Simulation summary

The reaction O-H* + SiHCl3 → O-SiHCl2* + HCl (first ligand exchange) on OH-covered a-InGaZnO$_4$ with 6.9 OH sites per nm² (in-plane supercell area of 1.16 nm²) was studied in HSE06-D3(BJ)//r2SCAN+rVV10 (remark: not checked against measurements; includes a rearrangement of the surface; one patch of a glass that a learned potential made; other bonds change too), where its pre-reaction adsorption energy (negative = energetically favorable) equals -1.35 eV. The reaction Cu* + Cl* + HCOOH(g) → Cu(HCOO)* + HCl(g) at a top Cu atom (originally bonded to 4 Cl) on CuCl$_2$ (001) surface (surface area of 1.67 nm² per cell) was studied in RPBE//r2SCAN+rVV10 (remark: not checked against measurements; a lower magnetic state may exist; its electronic state is in doubt), where its reaction energy for uptake of the ligand equals 0.75 eV. A Si atom (in C4H12NOSi; bonded to H, O and N, and to O of the surface) of the adsorbed product of the step O-SiH2(NEt2)* + N2O → O-SiH(NEt2)(OH)* + N2 (earlier: SiH2(NEt2)2 binds at O-H and loses NEt2 as HNEt2) on α-cristobalite SiO2(101) with 4.9 single silanols per nm² (coverage 0.61 per nm²) was studied in r2SCAN ΔSCF on r2SCAN+rVV10 geometries (remark: not checked against measurements; the product may have lower forms), where its core-level Si 2p3/2 binding-energy shift (relative to Si bonded to 2 H and 2 N in gaseous SiH2(NEt2)2) equals 1.44 eV, its initial-state part of the Si 2p3/2 shift (relative to Si bonded to 2 H and 2 N in gaseous SiH2(NEt2)2) equals 1.68 eV and its final-state (screening) part of the Si 2p3/2 shift (relative to Si bonded to 2 H and 2 N in gaseous SiH2(NEt2)2) equals -0.24 eV. A Se-vacancy complex in diamond cubic Si (Fd$\bar{3}$m) (charge -1, spin 1/2, about Cs symmetry, nucleus: Se with 3 Si at 2.43 Å, part of the defect, 3.61 Å from the atom with the most spin) was studied in r2SCAN on HSE06 geometries (remark: sensitive to the k-mesh; rough, as it's sensitive to the k-mesh; the isotropic part lacks core polarization; in a test radical the isotropic part was over 25% off the all-electron value), where its ⁷⁷Se isotropic hyperfine constant a$_{iso}$ equals -31.6 MHz and its ⁷⁷Se dipolar hyperfine constant T (A∥ = A$_{iso}$ + 2T) equals -1.61 MHz. a pair of neutral Be and Ta atoms in vacuum (lowest state found, referenced to the free atoms) was studied in scalar-relativistic r2SCAN (remark: not checked against measurements; lacks spin-orbit coupling, which matters here), where its pair potential V(r) at r = 1.3 Å equals 9.559 eV, its pair potential V(r) at r = 1.4 Å equals 6.369 eV, its pair potential V(r) at r = 1.5 Å equals 4.114 eV, its pair potential V(r) at r = 1.6 Å equals 2.597 eV, its pair potential V(r) at r = 1.8 Å equals 0.497 eV and its pair potential V(r) at r = 2 Å equals -0.927 eV. Al on Sn's site in rutile SnO2 (P42/mnm) (charge +1, spin 1, about C1 symmetry, nucleus: O with 1 Al at 2.09 Å and 2 Sn at 2.21 to 2.23 Å, with the most spin, mean of 2 alike) was studied in HSE06, where its p contribution to the site's PAW-sphere spin magnetisation equals 0.720 electrons. Within HSE06, wurtzite Al0.67Sc0.33N with Mg on 4.17% of the cation sites and Ti on 4.17% of the cation sites (stress-free, one quasi-random Al28Sc16Ti2Mg2N48 cell) is found to have a piezoelectrically stiffened longitudinal sound velocity along the c axis of 8.54 km s⁻¹. Within PBEsol + Boltzmann transport, bcc Mo(111) roughened by a half-monolayer strip of its own atoms between two straight steps (steps about 11.6 Å apart, 103 Å² surface cell) (remark: the same calculation in r2SCAN missed its lab check) is found to have a surface diffuseness 1 − p (0 = fully specular) of 0.855, a resistivity size-effect coefficient per surface, Δρ × t, thick-film limit, average over current directions of 9.63 μΩ cm nm, a per-surface coefficient of the 1/thickness term in thick-film resistivity along [10$\bar{1}$], parallel to the step edges of 9.66 μΩ cm nm and a surface-induced resistivity increment times thickness, Δρ$_s$·d, per surface (thick film, transport along [1$\bar{2}$1], perpendicular to the steps) of 9.59 μΩ cm nm. the reaction SiBr2CH3* → CH3* + SiBr2* on Si-terminated C49-TiSi2(021) (axes a < c < b) was studied in rev-vdW-DF2 (remark: this method missed its lab check; a lower path, on which other bonds change too, may exist), where its activation energy from the adsorbed reactant equals 1.54 eV. Within r2SCAN+rVV10, the NO + bare rutile TiO$_2$(110) system (coverage 0.87 × 10¹⁴ cm⁻², molecular state) is found to have a surface deformation energy of 0.04 eV, a deformation energy of the adsorbate of 0.01 eV, an interaction energy of the deformed adsorbate and surface of -0.60 eV, a non-local dispersion part of the adsorption energy of -0.15 eV, a ΔZPE_ads of 0.04 eV and a highest harmonic wavenumber of the adsorbate of 1976 cm⁻¹. Within r2SCAN-D4//PBE0-D3(BJ), the gas-phase reaction OsCp2 + HF → OsCpF + CpH (remark: not checked against measurements) is found to have an enthalpy change of the reaction at 298 K of 226.3 kJ mol⁻¹. Si substituting for S in cubic CdS (F$\bar{4}$3m) (under the most favourable growth conditions for the dopant, Δμ_Si = 0 eV and Δμ_S = -1.61 eV relative to the elemental phases) was studied in r2SCAN with HSE06 band edges (remark: not checked against measurements), where its E$_f$(q = +3, E$_F$ = E$_{VBM}$) equals 0.03 eV, its E$_f$(q = +2, E$_F$ = E$_{VBM}$) equals 0.47 eV, its E$_f$(q = +1, E$_F$ = E$_{VBM}$) equals 1.71 eV, its E$_f$(q = 0, E$_F$ = E$_{VBM}$) equals 2.84 eV, its E$_f$(q = -1, E$_F$ = E$_{VBM}$) equals 4.40 eV and its E$_f$(q = -2, E$_F$ = E$_{VBM}$) equals 6.82 eV. oxygen vacancy near the a-SiO$_2$/a-InGaZnO$_4$ interface (at a depth of 0.1 Å in amorphous SiO$_2$ from interface 2, with 2 In and 1 Si nearest neighbors) was studied in r2SCAN (remark: one site in one model; a metastable level in HSE06; the same calculation in HSE06 missed its lab check), where its defect level (+1/0) above E$_V$ of a-InGaZnO$_4$ equals 0.47 eV. Within r2SCAN-D4//ωB97X-D3(BJ), the gas-phase dissociative electron attachment e⁻ + iPrCp → C8H10⁻ (SMILES CC(C)C1=CC=C[C]1) + H (parent molecule: isopropylcyclopentadienyl radical) (remark: not checked against measurements) is found to have a 0 K thermochemical limit for the reaction of 3.04 eV. Within TASK on r2SCAN geometries, GaAs (F-43m) with Ge on 3.12% of the As sites (6.9×10²⁰ cm⁻³) (periodic array of neutral dopants, at the undoped r2SCAN lattice, no spin-orbit coupling) (remark: not checked against measurements) is found to have an E$_V$(doped) − E$_V$(undoped) with the host cores aligned of 0.135 eV, a VBM spectral weight of 95 %, a projection of the VBM state onto Ge of 6.2 %, a ΔE$_{CBM}$ (doped minus undoped, host cores aligned) of 0.068 eV, a conduction-band-edge spectral weight after doping of 95 % and a proportion of the CBM wavefunction residing on Ge of 0.7 %. Within r2SCAN on r2SCAN+rVV10 geometries, a C atom (bonded to H and 2 C) of gaseous trifluoroacetylacetone (enol) (Htfac) (free molecule) is found to have a Bader atomic charge q(C) in the electronic ground state of 0.09 e and a Bader atomic charge q(C) in the core-hole final state, hole charge counted of -1.26 e. An O atom (bonded to 3 Hf at 2.04 to 2.21 Å; 5.0 Å from the defect's centre; 4.3 Å into the amorphous HfO2 from the interface) at an O vacancy (charge +1; spin moment 1 μB; 1.7 Å into the amorphous HfO2 from the interface) in a stack of amorphous HfO2 on amorphous Al2O3 was studied in HSE06 ΔSCF (remark: atoms' shifts narrowly missed their lab check; one small model of the interface; the mean of any spin-split line; includes a wider rearrangement of the stack; the carrier is trapped on other atoms nearby), where its O 1s chemical shift relative to the same atom in the absence of the defect equals 1.11 eV. hydrogen interstitial near the heterointerface of an amorphous HfO$_2$ film on amorphous InGaZn$_4$O$_7$ (within amorphous InGaZn$_4$O$_7$, 0.5 Å off interface 2, attached to 1 O in charge state q = +1, to 2 Zn in charge state q = -1, electron chemical potential at the VBM of a-InGaZn$_4$O$_7$, H$_2$ molecules as reference) was studied in r2SCAN (remark: one site in one model; not checked against measurements), where its defect formation energy in charge state +1 equals -2.51 eV. Al-terminated NiAl(100) with additional Al adatoms on top (in-plane cell area 1.0 nm²) was studied in rev-vdW-DF2 (remark: not checked against measurements), where its ΔE$_f$ per adsorbate at 16.1 nm^-2 vs. Al(s), mean equals -0.13 eV. Within binary-encounter-Bethe (BEB) theory on Hartree-Fock orbitals with an ωB97M-V threshold, gaseous InMe(NiPr2) (name: (diisopropylamido)(methyl)indium) (remark: not checked against measurements) is found to have a maximum total electron-impact ionization cross section of 25.3 Å² and an electron energy at the ionization cross section maximum of 75 eV. interstitial H in amorphous Ga2O3 (180-atom sample no. 4) was studied in HISS + transition-state theory with r2SCAN prefactors (remark: a learned potential made the glass; the activation energy is too high, to judge by measurements), where its lg(D / cm² s⁻¹) at 100 °C, Fermi level at E$_C$, with trapping at charge -1 equals -31.1, its lg(D / cm² s⁻¹) at 200 °C, Fermi level at E$_C$, with trapping at charge -1 equals -24.8, its lg(D / cm² s⁻¹) at 300 °C, Fermi level at E$_C$, with trapping at charge -1 equals -20.7 and its lg(D / cm² s⁻¹) at 400 °C, Fermi level at E$_C$, with trapping at charge -1 equals -17.7. Within r2SCAN+rVV10, the reaction N-H* + B2H6 → N-B2H5* + H2 (first ligand exchange) on β-Si$_3$N$_4$ (0001) surface with NH$_2$ and NH densities of 6.0 and 6.0 nm⁻², respectively (A = 1.50 nm² per surface cell) (remark: other bonds change too; the saddle covers only a later part of the step) is found to have a d(H–H) at the TS (bond formed) of 0.84 Å, a d(B–N) at the TS (bond formed) of 1.44 Å, a TS bond length of the N–H bond that is cleaved of 1.64 Å, a TS bond length of the B–H bond that is cleaved of 1.54 Å and a lower bound on the TS imaginary frequency of 465 cm⁻¹. Within r2SCAN+rVV10, a single Co atom adsorbed on monolayer WS$_2$ (remark: this method missed its lab check on barriers) is found to have an activation energy for adatom hopping along the easiest direction of 0.870 eV. Within a collision-limit estimate on r2SCAN-D4//PBE0-D3(BJ), the gas-phase reaction GaMeCl2 → GaMeCl + Cl (remark: not checked against measurements) is found to have a log10 of an upper bound on the high-pressure rate constant in s⁻¹ at 200 °C of -29.7, a log10 of an upper bound on the high-pressure rate constant in s⁻¹ at 300 °C of -21.6 and a log10 of an upper bound on the high-pressure rate constant in s⁻¹ at 400 °C of -15.9. An O atom (bonded to 2 Ga and 1 Zn; 3.06 Å from the defect) at an O vacancy holding one H (charge -1; as H on metal; the missing O was bonded to 3 Ga; nearest metals Ga at 1.5 Å, Ga at 1.7 Å, Ga at 1.9 Å, Ga at 3.3 Å and Ga at 3.5 Å) in amorphous Ga-Zn-O with Ga:Zn = 5:1 was studied in r2SCAN (remark: such values missed their lab check; a learned potential made the glass; metals trap two of the electrons, and in HSE06 such forms are almost never as stable as charge +1), where its oxygen-17 quadrupolar coupling C_Q equals 5.18 MHz and its EFG tensor asymmetry equals 0.32. Within ωB97M-V//ωB97X-D3(BJ), gaseous (CH3)2NC(NH)NCH(CH3)2 (remark: not checked against measurements) is found to have an adiabatic ionization energy (rearranged cation) of 5.44 eV. Within PBEsol, Mo ad-cluster of 3 atoms on Ti(0001) (remark: the slab's magnetism may be an artefact; the same calculation in r2SCAN+rVV10 missed its lab check; reactions weren't searched for, so a lower one may exist) is found to have an energy difference E(surface bonds broken) − E(lowest intact form) of -0.86 eV. Within HSE06, C substituting for O in cuprite (Cu$_2$O) is found to have a closest carbon–oxygen distance, charge state +1 of 1.24 Å, an off-center distance of the C dopant, charge state +1 of 0.37 Å, a closest carbon–copper distance, charge state 0 of 1.81 Å, an off-center distance of the C dopant, charge state 0 of 0.27 Å, a closest carbon–copper distance, charge state -1 of 1.82 Å and an off-center distance of the C dopant, charge state -1 of 0.33 Å. Within r2SCAN+rVV10//rev-vdW-DF2, RuCl4(a) + Si(CH3)3(a) → RuCl3(a) + SiCl(CH3)3(a) on a Ru(0001) surface (remark: this method puts whole depositions too far uphill) is found to have an energy of reaction with all species adsorbed separately of 1.50 eV. hexagonal Al$_{0.67}$Sc$_{0.33}$N (layered, basal planes fixed flat) with site occupancies of 2.08% Mg (cation) and 2.08% O (anion) (cell and ions relaxed to zero stress, single Al$_{31}$Sc$_{16}$MgN$_{47}$O SQS cell) was studied in r2SCAN+rVV10, where its effective coordination number of nitrogen equals 4.6, its mean bond length at N sites equals 2.015 Å, its effective coordination number of oxygen equals 4.1 and its mean bond length at O sites equals 2.032 Å. gaseous LaMe3⁺ (doublet, cation of: trimethyllanthanum) was studied in ωB97X-D3(BJ), where its length of the shortest bond between central La and ligand C equals 2.394 Å, its longest La(center)–C(ligand) distance equals 2.808 Å, its smallest angle subtended at lanthanum by two bonded carbon atoms equals 90 ° and its maximum bond angle θ(C-La-C) equals 103 °. Within ωB97M-V//ωB97X-D3(BJ), dissociative ionization of gaseous LaOF into LaO + F⁺ + 2 e⁻ by electron impact (remark: not checked against measurements) is found to have a 0 K thermochemical limit for the reaction of 23.63 eV.